[r²SCAN] AlAs(110)/GdSi interface: interface energy = -0.622 J/m2
[r²SCAN] InGaP2(110)/Nb interface: interface energy = -0.853 J/m2